Relaxed structures from a DFT study of these cases:
- a layer of atomic O on the Co/Si-terminated CoSi2(110) surface; 9.9 O atoms/nm²
- subsurface interstitial O under the Co/Si-terminated CoSi2(110) surface
- inward diffusion of O at the Co/Si-terminated CoSi2(110) surface
- outward diffusion of O at the Co/Si-terminated CoSi2(110) surface
- the transition state for diffusion of O into the Co/Si-terminated CoSi2(110) surface

They can include metastable forms, forms that only their symmetry keeps from distorting, and reference structures, such as a clean host or a free molecule. Many lattices were held, and may come from another functional. Learned potentials proposed many of the starting structures, and made any amorphous part.

A slab (24 Co, 8 O and 48 Si atoms), relaxed in rev-vdW-DF2 with the first 24 atoms held:
80
Lattice="9.2596 0 0 -3.0865 8.73 0 0 0 23" pbc="T T F"
Si 0.772 1.091 5.5
Co 3.086 1.091 5.5
Si 5.401 1.091 5.5
Co 0 3.274 5.5
Si 2.315 3.274 5.5
Si 6.945 3.274 5.5
Si -0.772 5.456 5.5
Si 3.858 5.456 5.5
Co 6.173 5.456 5.5
Si 0.772 7.639 5.5
Co 3.086 7.639 5.5
Si 5.402 7.639 5.5
Co 0 0 7.39
Si 2.315 0 7.39
Si 6.945 0 7.39
Si -0.772 2.183 7.39
Si 3.858 2.183 7.39
Co 6.173 2.183 7.39
Si 0.772 4.365 7.39
Co 3.087 4.365 7.39
Si 5.401 4.365 7.39
Si -2.315 6.548 7.39
Co 0 6.548 7.39
Si 2.315 6.548 7.39
Si 5.379 1.063 9.238
Si 2.292 3.226 9.225
Si 6.967 3.322 9.225
Si 3.88 5.485 9.238
Si 0.761 1.079 9.299
Co 3.076 1.066 9.296
Co 0 3.274 9.329
Si -0.761 5.469 9.299
Co 6.183 5.481 9.296
Si 0.75 7.621 9.304
Co 3.087 7.639 9.279
Si 5.423 7.656 9.304
Co 6.235 2.171 11.048
Co 3.025 4.377 11.047
Si 3.867 2.206 11.132
Si 5.392 4.341 11.132
Si 2.272 6.571 11.144
Si 3.901 8.706 11.144
Co 0.046 0.005 11.249
Co -0.046 6.543 11.249
Si 2.366 0.052 11.257
Si -0.722 2.204 11.264
Si 0.722 4.344 11.264
Si 6.894 6.495 11.257
Si 5.428 1.035 12.839
Si 3.832 5.513 12.839
Si 6.928 3.165 13.026
Si 2.332 3.383 13.026
Si 0.862 1.14 13.091
Si -0.862 5.407 13.091
Co 3.087 7.639 13.093
Si 5.388 7.588 13.073
Si 0.785 7.69 13.073
Co 3.19 1.252 13.207
Co 6.07 5.296 13.207
Co 0 3.274 13.39
Co 5.438 2.241 14.642
Co 3.822 4.307 14.642
Co 0.009 0.017 14.815
Co -0.009 6.531 14.815
Si -2.252 6.675 14.834
Si -0.835 8.602 14.834
Si 6.399 0.244 15.09
Si 2.861 6.304 15.089
Si 8.118 2.669 15.373
Si 1.142 3.878 15.373
Si 3.508 1.913 15.524
Si 5.752 4.635 15.524
O 7.868 0.995 15.712
O 1.392 5.552 15.712
O 2.581 3.245 16.003
O 6.679 3.303 16.003
O 3.087 7.639 16.106
O 2.774 0.598 16.272
O 6.485 5.95 16.273
O 0 3.274 16.432

A slab (24 Co, 8 O and 48 Si atoms), relaxed in rev-vdW-DF2 with the first 24 atoms held:
80
Lattice="9.2596 0 0 -3.0865 8.73 0 0 0 23" pbc="T T F"
Si 0.772 1.091 5.5
Co 3.086 1.091 5.5
Si 5.401 1.091 5.5
Co 0 3.274 5.5
Si 2.315 3.274 5.5
Si 6.945 3.274 5.5
Si -0.772 5.456 5.5
Si 3.858 5.456 5.5
Co 6.173 5.456 5.5
Si 0.772 7.639 5.5
Co 3.086 7.639 5.5
Si 5.402 7.639 5.5
Co 0 0 7.39
Si 2.315 0 7.39
Si 6.945 0 7.39
Si -0.772 2.183 7.39
Si 3.858 2.183 7.39
Co 6.173 2.183 7.39
Si 0.772 4.365 7.39
Co 3.087 4.365 7.39
Si 5.401 4.365 7.39
Si -2.315 6.548 7.39
Co 0 6.548 7.39
Si 2.315 6.548 7.39
Si 0.763 1.083 9.283
Co 3.082 1.085 9.252
Si 5.39 1.077 9.262
Co 0.002 3.276 9.312
Si 2.305 3.259 9.262
Si 6.955 3.293 9.258
Si -0.765 5.461 9.287
Si 3.872 5.473 9.258
Co 6.18 5.467 9.304
Si 0.766 7.628 9.284
Co 3.088 7.641 9.312
Si 5.403 7.646 9.287
Si 3.861 2.188 11.111
Co 6.209 2.168 11.123
Co 3.061 4.394 11.122
Si -0.793 8.7 11.096
Si -0.727 2.203 11.228
Si 0.76 4.355 11.226
Si 5.392 4.352 11.172
Co -0.008 6.539 11.207
Si 6.906 6.493 11.247
Si 2.319 6.597 11.228
Si 3.852 8.716 11.226
Co 6.168 8.72 11.206
Co 3.048 1.037 12.948
Si 5.362 1.133 13.021
Si 7.019 3.222 12.98
Si 2.366 3.251 13.021
Si 3.784 5.509 12.979
Si 0.773 1.17 13.066
Si -0.83 5.458 13.056
Si 5.422 7.585 13.055
Si 0.845 7.666 13.067
Co 6.05 5.283 13.241
Co 0.036 3.374 13.283
Co 3.169 7.707 13.283
Co 5.732 2.612 14.718
Co 3.638 4.093 14.717
Co 9.248 0.021 14.803
Co 0.022 6.546 14.804
Si -2.195 6.719 14.759
Si -0.826 8.655 14.799
Si 3.692 1.949 14.971
Si 6.572 0.581 15.186
Si 1.443 4.207 15.185
Si -0.89 2.93 15.38
Si 3.058 6.686 15.379
Si 5.749 4.86 15.579
O 8.098 1.257 15.759
O 1.571 5.872 15.757
O 2.934 0.878 16.028
O 6.965 3.633 16.035
O 4.187 5.595 16.036
O 0.429 3.449 16.295
O 6.647 6.129 16.271
O 3.105 8.103 16.294

A slab (24 Co, 8 O and 48 Si atoms), relaxed in rev-vdW-DF2 with the first 24 atoms held:
80
Lattice="9.2596 0 0 -3.0865 8.73 0 0 0 23" pbc="T T F"
Si 0.772 1.091 5.5
Co 3.086 1.091 5.5
Si 5.401 1.091 5.5
Co 0 3.274 5.5
Si 2.315 3.274 5.5
Si 6.945 3.274 5.5
Si -0.772 5.456 5.5
Si 3.858 5.456 5.5
Co 6.173 5.456 5.5
Si 0.772 7.639 5.5
Co 3.086 7.639 5.5
Si 5.402 7.639 5.5
Co 0 0 7.39
Si 2.315 0 7.39
Si 6.945 0 7.39
Si -0.772 2.183 7.39
Si 3.858 2.183 7.39
Co 6.173 2.183 7.39
Si 0.772 4.365 7.39
Co 3.087 4.365 7.39
Si 5.401 4.365 7.39
Si -2.315 6.548 7.39
Co 0 6.548 7.39
Si 2.315 6.548 7.39
Si 2.291 3.224 9.229
Si 3.891 5.503 9.218
Si 0.748 1.078 9.318
Co 3.073 1.068 9.307
Si 5.388 1.078 9.259
Co 0 3.273 9.289
Si 6.958 3.283 9.269
Si -0.754 5.456 9.291
Co 6.196 5.469 9.286
Si 0.76 7.629 9.291
Co 3.088 7.644 9.294
Si 5.421 7.652 9.303
Co 3.085 4.378 11.016
Co 6.235 2.145 11.139
Si 5.399 4.339 11.103
Si -0.713 2.219 11.228
Si 3.857 2.168 11.168
Si 0.772 4.357 11.207
Si 6.891 6.497 11.243
Co -0.043 6.563 11.207
Si 2.276 6.559 11.16
Si 3.872 8.682 11.197
Si 2.337 0.046 11.271
Co -3.079 8.713 11.253
Si 5.361 0.987 12.933
Si 3.825 5.491 12.869
Si 2.438 3.355 12.977
Si -0.851 5.413 13.027
Si 0.814 1.066 13.124
Si 6.544 3.118 13.137
Si 0.735 7.629 13.097
Si 5.359 7.558 13.089
Co 0.24 3.332 13.196
Co 6.073 5.27 13.166
Co 3.038 7.602 13.159
Co 3.127 1.168 13.268
O 7.897 2.702 14.125
Co 3.724 4.27 14.677
Co 5.201 2.129 14.814
Co -0.095 6.475 14.844
Si 6.932 6.539 14.907
Si -0.967 8.521 14.86
Co 6.049 8.623 14.892
Si 2.744 6.252 15.125
Si 6.245 0.165 15.214
Si 1.041 3.855 15.315
Si 5.636 4.653 15.546
Si 3.317 1.823 15.687
Si 7.814 2.513 15.769
O 1.285 5.501 15.764
O 7.744 0.857 15.963
O 2.429 3.206 16.031
O 6.432 3.272 16.246
O 2.945 7.54 16.199
O 2.487 0.528 16.347
O -0.141 3.257 16.369

A slab (24 Co, 8 O and 48 Si atoms), relaxed in rev-vdW-DF2 with the first 24 atoms held:
80
Lattice="9.2596 0 0 -3.0865 8.73 0 0 0 23" pbc="T T F"
Si 0.772 1.091 5.5
Co 3.086 1.091 5.5
Si 5.401 1.091 5.5
Co 0 3.274 5.5
Si 2.315 3.274 5.5
Si 6.945 3.274 5.5
Si -0.772 5.456 5.5
Si 3.858 5.456 5.5
Co 6.173 5.456 5.5
Si 0.772 7.639 5.5
Co 3.086 7.639 5.5
Si 5.402 7.639 5.5
Co 0 0 7.39
Si 2.315 0 7.39
Si 6.945 0 7.39
Si -0.772 2.183 7.39
Si 3.858 2.183 7.39
Co 6.173 2.183 7.39
Si 0.772 4.365 7.39
Co 3.087 4.365 7.39
Si 5.401 4.365 7.39
Si -2.315 6.548 7.39
Co 0 6.548 7.39
Si 2.315 6.548 7.39
Si 5.325 0.979 9.137
Si 2.302 3.253 9.249
Si 6.963 3.322 9.232
Si 3.892 5.477 9.228
Si 0.779 1.071 9.281
Co 3.059 1.065 9.309
Si -0.74 5.48 9.321
Co 6.214 5.494 9.291
Si 0.753 7.609 9.304
Co 3.102 7.619 9.291
Si 5.439 7.665 9.325
Co 0.009 3.291 9.37
Co 6.014 2.101 10.916
Si 8.371 2.055 11.005
Co 3.087 4.402 11.068
Si 5.397 4.355 11.083
Si 3.758 2.199 11.19
Si 6.927 6.529 11.244
Si 2.299 6.567 11.176
Si 3.881 8.698 11.167
Co 0.064 0.036 11.271
Si 2.371 0.042 11.3
Si 0.813 4.361 11.299
Co -0.007 6.563 11.259
O 8.077 2.725 12.555
Si 5.411 1.01 12.865
Si 3.885 5.541 12.872
Si 6.496 3.185 12.981
Si 2.449 3.411 13.091
Co 6.135 5.349 13.146
Si -0.785 5.455 13.129
Si 5.446 7.629 13.124
Si 0.825 7.656 13.136
Co 3.13 7.652 13.137
Si 0.923 1.122 13.173
Co 3.215 1.226 13.294
Co 0.251 3.379 13.64
Co 5.489 2.205 14.727
Co 3.937 4.331 14.685
Co 0.057 6.479 14.895
Si -2.187 6.622 14.91
Si -0.762 8.57 14.927
Co -3.01 8.703 14.918
Si 2.942 6.329 15.139
Si 6.531 0.28 15.154
Si 5.89 4.687 15.505
Si -0.938 2.728 15.563
Si 1.265 3.934 15.585
Si 3.598 1.901 15.666
O 7.991 1.046 15.81
O 1.522 5.613 15.881
O 6.823 3.371 16.034
O 2.746 3.301 16.099
O 3.264 7.649 16.146
O 2.77 0.618 16.366
O 0.155 3.315 16.687

A slab (24 Co, 8 O and 48 Si atoms), relaxed in rev-vdW-DF2 with the first 24 atoms held:
80
Lattice="9.2596 0 0 -3.0865 8.73 0 0 0 23" pbc="T T F"
Si 0.772 1.091 5.5
Co 3.086 1.091 5.5
Si 5.401 1.091 5.5
Co 0 3.274 5.5
Si 2.315 3.274 5.5
Si 6.945 3.274 5.5
Si -0.772 5.456 5.5
Si 3.858 5.456 5.5
Co 6.173 5.456 5.5
Si 0.772 7.639 5.5
Co 3.086 7.639 5.5
Si 5.402 7.639 5.5
Co 0 0 7.39
Si 2.315 0 7.39
Si 6.945 0 7.39
Si -0.772 2.183 7.39
Si 3.858 2.183 7.39
Co 6.173 2.183 7.39
Si 0.772 4.365 7.39
Co 3.087 4.365 7.39
Si 5.401 4.365 7.39
Si -2.315 6.548 7.39
Co 0 6.548 7.39
Si 2.315 6.548 7.39
Si 6.985 3.308 9.239
Si 0.76 1.086 9.255
Co 3.084 1.09 9.333
Si 5.397 1.095 9.257
Si 2.318 3.262 9.26
Si -0.744 5.492 9.333
Si 3.873 5.479 9.252
Co 6.198 5.468 9.276
Si 0.741 7.625 9.274
Co 3.033 7.627 9.261
Si 5.366 7.628 9.268
Co 0.029 3.306 9.357
Co 6.225 2.219 11.092
Co 3.051 4.398 11.103
Si 5.424 4.381 11.137
Si 3.801 8.713 11.123
Co 5.99 8.697 11.12
Si 3.92 2.253 11.213
Si 6.908 6.51 11.227
Si 2.304 6.597 11.19
Si 2.727 0.109 11.335
Si -0.757 2.243 11.257
Si 0.755 4.369 11.3
Co -0.002 6.615 11.28
O 1.303 0.643 12.052
Si 3.887 5.561 12.885
Si 5.582 1.115 12.956
Si 7.024 3.196 13.073
Si 2.449 3.44 13.095
Si -0.826 5.459 13.076
Si 5.454 7.609 13.122
Co 6.114 5.285 13.181
Si 0.871 7.738 13.192
Co 3.154 7.687 13.163
Co 3.446 1.375 13.497
Co 0.104 3.357 13.484
Si 1.088 1.348 13.582
Co 3.9 4.346 14.702
Co 5.601 2.328 14.781
Co 0.055 6.481 14.85
Si -2.162 6.628 14.875
Si -0.682 8.597 15.049
Co -2.996 8.666 14.958
Si 2.95 6.38 15.146
Si 6.562 0.321 15.177
Si 8.262 2.752 15.457
Si 1.274 3.974 15.484
Si 5.87 4.734 15.516
Si 3.659 1.965 15.702
O 8.022 1.076 15.81
O 1.52 5.643 15.84
O 2.71 3.321 16.106
O 6.834 3.436 16.071
O 3.237 7.7 16.17
O 2.93 0.646 16.464
O 0.137 3.348 16.531

A slab (24 Co, 8 O and 48 Si atoms), relaxed in rev-vdW-DF2 with the first 24 atoms held:
80
Lattice="9.2596 0 0 -3.0865 8.73 0 0 0 23" pbc="T T F"
Si 0.772 1.091 5.5
Co 3.086 1.091 5.5
Si 5.401 1.091 5.5
Co 0 3.274 5.5
Si 2.315 3.274 5.5
Si 6.945 3.274 5.5
Si -0.772 5.456 5.5
Si 3.858 5.456 5.5
Co 6.173 5.456 5.5
Si 0.772 7.639 5.5
Co 3.086 7.639 5.5
Si 5.402 7.639 5.5
Co 0 0 7.39
Si 2.315 0 7.39
Si 6.945 0 7.39
Si -0.772 2.183 7.39
Si 3.858 2.183 7.39
Co 6.173 2.183 7.39
Si 0.772 4.365 7.39
Co 3.087 4.365 7.39
Si 5.401 4.365 7.39
Si -2.315 6.548 7.39
Co 0 6.548 7.39
Si 2.315 6.548 7.39
Co 3.075 1.068 9.179
Si 5.419 1.067 9.239
Si 2.285 3.266 9.235
Si 0.741 1.075 9.313
Si 6.962 3.296 9.255
Si -0.751 5.464 9.323
Si 3.861 5.466 9.271
Co 6.184 5.479 9.305
Si 0.763 7.602 9.301
Co 3.086 7.635 9.311
Si 5.42 7.666 9.334
Co -0.001 3.265 9.368
Si 4.008 2.384 10.897
Co 6.224 2.173 11.125
Co 3.037 4.37 11.129
Si -0.881 8.559 11.055
Si 5.434 4.394 11.181
Si 2.285 6.586 11.204
Si 3.881 8.703 11.195
Co 0.028 0.008 11.331
Si -0.71 2.209 11.338
Si 0.73 4.328 11.319
Co -0.031 6.535 11.302
Si 6.875 6.468 11.295
O 3.167 1.109 11.631
Si 3.824 5.537 12.913
Si 5.469 1.083 12.992
Si 6.939 3.173 13.1
Si 2.328 3.42 13.146
Si -0.839 5.423 13.149
Co 6.07 5.294 13.216
Si 0.751 7.622 13.238
Si 5.401 7.599 13.17
Co 3.072 7.672 13.169
Si 0.811 1.076 13.285
Co 0.012 3.284 13.484
Co 3.199 1.259 13.584
Co 3.792 4.325 14.73
Co 5.437 2.297 14.794
Co -0.052 6.456 14.975
Si -2.262 6.6 14.953
Co 6.146 8.644 15.027
Si 2.824 6.35 15.15
Si -0.836 8.577 15.081
Si 6.414 0.296 15.184
Si 8.148 2.706 15.456
Si 1.187 3.9 15.493
Si 5.766 4.699 15.538
Si 3.507 1.89 15.742
O 7.876 1.039 15.819
O 1.418 5.576 15.861
O 6.717 3.389 16.078
O 2.612 3.273 16.157
O 3.1 7.672 16.175
O 2.769 0.586 16.53
O 0.026 3.294 16.53

A slab (24 Co, 8 O and 48 Si atoms), relaxed in rev-vdW-DF2 with the first 24 atoms held:
80
Lattice="9.2596 0 0 -3.0865 8.73 0 0 0 23" pbc="T T F"
Si 0.772 1.091 5.5
Co 3.086 1.091 5.5
Si 5.401 1.091 5.5
Co 0 3.274 5.5
Si 2.315 3.274 5.5
Si 6.945 3.274 5.5
Si -0.772 5.456 5.5
Si 3.858 5.456 5.5
Co 6.173 5.456 5.5
Si 0.772 7.639 5.5
Co 3.086 7.639 5.5
Si 5.402 7.639 5.5
Co 0 0 7.39
Si 2.315 0 7.39
Si 6.945 0 7.39
Si -0.772 2.183 7.39
Si 3.858 2.183 7.39
Co 6.173 2.183 7.39
Si 0.772 4.365 7.39
Co 3.087 4.365 7.39
Si 5.401 4.365 7.39
Si -2.315 6.548 7.39
Co 0 6.548 7.39
Si 2.315 6.548 7.39
Si 5.392 1.063 9.238
Co 6.192 5.483 9.249
Si 0.75 1.092 9.294
Co 3.058 1.068 9.288
Co -0.02 3.282 9.318
Si 2.291 3.278 9.264
Si 6.944 3.27 9.262
Si -0.742 5.484 9.313
Si 3.844 5.456 9.275
Si 0.774 7.624 9.296
Co 3.1 7.636 9.32
Si 5.426 7.664 9.301
Si 5.424 4.377 11.012
Si 3.845 2.122 11.085
Co 6.157 2.121 11.136
Co 0.059 0.022 11.234
Si -0.764 2.192 11.228
Si 0.708 4.345 11.233
Co 3.013 4.359 11.173
Si -2.296 6.536 11.171
Si 2.33 6.579 11.226
Si 3.907 8.682 11.216
Si 2.364 0.055 11.3
Co 0.032 6.595 11.254
Co 4.561 3.4 12.854
Si 5.436 0.962 12.967
Si 2.273 3.21 12.991
Si 6.93 3.168 13.01
Co 6.158 5.324 12.979
Si 3.876 5.53 13.003
Si 5.484 7.553 13.05
Si -0.835 5.456 13.071
Si 0.801 1.076 13.155
Si 0.784 7.644 13.172
Co 3.202 1.21 13.324
Co -0.142 3.221 13.265
Co 3.185 7.595 13.287
O 1.518 3.989 14.291
Co 5.448 2.255 14.771
Co -0.055 6.483 14.926
Si 6.929 6.486 14.916
Si -0.878 8.55 14.93
Co 6.132 8.585 14.885
Si 6.512 0.388 15.216
Si 5.543 4.51 15.186
Si 2.261 6.821 15.194
Si 8.196 2.744 15.35
O 7.984 1.084 15.81
Si 3.588 1.897 15.774
O 6.743 3.418 15.906
Si 1.489 3.989 15.951
O 1.579 5.62 16.213
O 2.876 7.934 16.284
O 2.773 0.55 16.35
O 0.081 3.332 16.424
O 2.761 3.166 16.503

A slab (24 Co, 8 O and 48 Si atoms), relaxed in rev-vdW-DF2 with the first 24 atoms held:
80
Lattice="9.2596 0 0 -3.0865 8.73 0 0 0 23" pbc="T T F"
Si 0.772 1.091 5.5
Co 3.086 1.091 5.5
Si 5.401 1.091 5.5
Co 0 3.274 5.5
Si 2.315 3.274 5.5
Si 6.945 3.274 5.5
Si -0.772 5.456 5.5
Si 3.858 5.456 5.5
Co 6.173 5.456 5.5
Si 0.772 7.639 5.5
Co 3.086 7.639 5.5
Si 5.402 7.639 5.5
Co 0 0 7.39
Si 2.315 0 7.39
Si 6.945 0 7.39
Si -0.772 2.183 7.39
Si 3.858 2.183 7.39
Co 6.173 2.183 7.39
Si 0.772 4.365 7.39
Co 3.087 4.365 7.39
Si 5.401 4.365 7.39
Si -2.315 6.548 7.39
Co 0 6.548 7.39
Si 2.315 6.548 7.39
Si 6.953 3.281 9.248
Si 0.757 1.08 9.298
Co 3.06 1.066 9.294
Si 5.405 1.083 9.259
Co -0.011 3.271 9.342
Si 2.3 3.283 9.267
Si -0.753 5.475 9.291
Si 3.83 5.455 9.29
Co 6.182 5.485 9.254
Si 0.768 7.619 9.303
Co 3.093 7.635 9.289
Si 5.428 7.667 9.306
Si 5.414 4.388 11.019
Si 7 0.003 11.126
Si 3.827 2.115 11.09
Co 6.201 2.184 11.143
Co 3.012 4.353 11.208
Co 0.008 6.547 11.23
Si 6.937 6.531 11.194
Si 2.322 6.564 11.195
Co 0.058 0.03 11.258
Si 2.37 0.023 11.299
Si -0.725 2.205 11.281
Si 0.728 4.338 11.259
Co 4.568 3.334 12.827
Si 5.404 1.021 12.911
Co 6.143 5.279 13.016
Si -0.838 5.388 13.021
Co 3.163 7.734 13.037
Si 2.218 3.217 13.051
Si 7.005 3.156 13.09
Si 3.868 5.533 13.058
Si 5.44 7.534 13.068
Si 0.808 1.058 13.19
Si 0.816 7.576 13.16
Co 3.186 1.161 13.306
Co 0.027 3.273 13.595
O 3.27 5.441 14.664
Co 5.37 2.2 14.781
Co -0.119 6.327 14.857
Si 6.877 6.445 14.918
Si -0.87 8.431 14.904
Co 6.14 8.567 14.903
Si 6.38 0.243 15.128
Si 2.151 6.541 15.193
Si 5.533 4.414 15.282
Si 8.11 2.592 15.509
Si 3.424 1.864 15.638
Si 1.069 3.807 15.678
O 7.84 0.908 15.79
O 6.645 3.258 16.007
O 2.484 3.112 16.147
O 1.217 5.445 16.139
O 2.799 7.728 16.152
O 2.736 0.482 16.309
O -0.088 3.125 16.667

A slab (24 Co, 8 O and 48 Si atoms), relaxed in rev-vdW-DF2 with the first 24 atoms held:
80
Lattice="9.2596 0 0 -3.0865 8.73 0 0 0 23" pbc="T T F"
Si 0.772 1.091 5.5
Co 3.086 1.091 5.5
Si 5.401 1.091 5.5
Co 0 3.274 5.5
Si 2.315 3.274 5.5
Si 6.945 3.274 5.5
Si -0.772 5.456 5.5
Si 3.858 5.456 5.5
Co 6.173 5.456 5.5
Si 0.772 7.639 5.5
Co 3.086 7.639 5.5
Si 5.402 7.639 5.5
Co 0 0 7.39
Si 2.315 0 7.39
Si 6.945 0 7.39
Si -0.772 2.183 7.39
Si 3.858 2.183 7.39
Co 6.173 2.183 7.39
Si 0.772 4.365 7.39
Co 3.087 4.365 7.39
Si 5.401 4.365 7.39
Si -2.315 6.548 7.39
Co 0 6.548 7.39
Si 2.315 6.548 7.39
Si 5.36 1.062 9.216
Si 2.297 3.227 9.233
Si 6.958 3.291 9.248
Si 3.929 5.56 9.15
Si 0.735 1.062 9.331
Co 3.04 1.055 9.302
Si -0.778 5.471 9.271
Co 6.199 5.481 9.298
Si 0.739 7.618 9.316
Co 3.079 7.659 9.29
Si 5.428 7.673 9.315
Co -0.01 3.254 9.373
Co 3.249 4.422 10.931
Si 0.888 4.484 11.015
Co 6.177 2.117 11.057
Si 3.861 2.168 11.104
Si 5.5 4.325 11.157
Co -0.058 6.518 11.239
Si 2.296 6.573 11.155
Si 3.882 8.7 11.183
Co 0.016 0.001 11.302
Si 2.332 0.028 11.277
Si 8.454 2.186 11.304
Si 6.876 6.516 11.266
O 1.193 3.799 12.562
Si 5.355 1.016 12.881
Si 3.826 5.549 12.857
Si 2.774 3.34 12.992
Si 6.82 3.111 13.073
Si -0.96 5.417 13.066
Si 0.742 7.607 13.121
Co 3.042 7.64 13.128
Si 0.747 1.09 13.234
Co 3.103 1.163 13.24
Co 6.016 5.269 13.234
Si 5.368 7.595 13.158
Co -0.255 3.212 13.654
Co 5.278 2.277 14.674
Co 3.717 4.396 14.726
Co -0.116 6.4 14.848
Si -0.89 8.5 14.885
Si 6.924 6.569 14.962
Co 6.104 8.654 14.98
Si 6.273 0.274 15.121
Si 2.649 6.325 15.152
Si 3.356 1.916 15.558
Si 7.987 2.632 15.57
Si 0.922 3.845 15.603
Si 5.654 4.686 15.586
O 7.725 0.95 15.834
O 1.254 5.523 15.888
O 2.43 3.235 16.055
O 6.509 3.292 16.078
O 2.844 7.69 16.128
O 2.655 0.581 16.299
O -0.175 3.222 16.703

A slab (24 Co, 8 O and 48 Si atoms), relaxed in rev-vdW-DF2 with the first 24 atoms held:
80
Lattice="9.2596 0 0 -3.0865 8.73 0 0 0 23" pbc="T T F"
Si 0.772 1.091 5.5
Co 3.086 1.091 5.5
Si 5.401 1.091 5.5
Co 0 3.274 5.5
Si 2.315 3.274 5.5
Si 6.945 3.274 5.5
Si -0.772 5.456 5.5
Si 3.858 5.456 5.5
Co 6.173 5.456 5.5
Si 0.772 7.639 5.5
Co 3.086 7.639 5.5
Si 5.402 7.639 5.5
Co 0 0 7.39
Si 2.315 0 7.39
Si 6.945 0 7.39
Si -0.772 2.183 7.39
Si 3.858 2.183 7.39
Co 6.173 2.183 7.39
Si 0.772 4.365 7.39
Co 3.087 4.365 7.39
Si 5.401 4.365 7.39
Si -2.315 6.548 7.39
Co 0 6.548 7.39
Si 2.315 6.548 7.39
Si 5.362 1.035 9.206
Si 6.971 3.328 9.224
Si 0.753 1.089 9.296
Co 3.061 1.077 9.297
Co 0 3.278 9.288
Si 2.305 3.265 9.271
Si -0.75 5.47 9.315
Si 3.866 5.46 9.269
Co 6.183 5.48 9.295
Si 0.756 7.626 9.299
Co 3.09 7.628 9.292
Si 5.42 7.652 9.297
Co 6.19 2.147 10.997
Si 3.865 2.189 11.125
Si 5.396 4.356 11.14
Si -0.761 2.185 11.204
Si 0.724 4.328 11.223
Co 3.032 4.38 11.156
Si 6.917 6.501 11.248
Co -0.008 6.573 11.238
Si 2.299 6.59 11.189
Co -3.032 8.719 11.227
Si 3.905 8.709 11.161
Si 2.37 0.059 11.272
Si 5.425 1.071 12.868
Si 6.836 3.176 12.95
Si 3.878 5.577 12.922
Si 0.831 1.13 13.081
Si -0.84 5.464 13.068
Si 5.442 7.62 13.095
Si 0.821 7.692 13.095
Co 3.12 7.694 13.148
Co 3.183 1.255 13.242
Co -0.224 3.222 13.189
Si 2.708 3.406 13.151
Co 6.1 5.335 13.189
O 1.375 3.871 14.149
Co 5.474 2.348 14.663
Co 4.006 4.487 14.817
Co 0.069 6.551 14.865
Si -2.148 6.655 14.876
Si -0.782 8.637 14.869
Co -3.023 8.7 14.879
Si 6.454 0.357 15.108
Si 2.933 6.449 15.205
Si 8.219 2.702 15.281
Si 3.621 1.982 15.642
Si 5.941 4.782 15.6
O 7.947 1.059 15.712
Si 1.425 4.058 15.8
O 6.827 3.388 15.97
O 1.466 5.715 15.995
O 3.133 7.806 16.187
O 2.801 0.676 16.302
O 2.818 3.351 16.307
O 0.122 3.284 16.366
